DFT results

| crystal | space group | case | method | volume per atom [Å^3/atom] |
|---|---|---|---|---|
| Zr4MnPdP2 | Pm | - | PBEsol | 17.2 |
| Zr8Co3Cu | C222 | ε_biax = -0.5% in the (010) plane | MACE-MPA-0 (machine-learned potential) | 18.6 |
| NiSbSn | R-3m | - | PBEsol | 20.5 |
| V3MnGa2C2 | P-3m1 | P-3m1 order with 17% unlike pairs | PBEsol | 11.5 |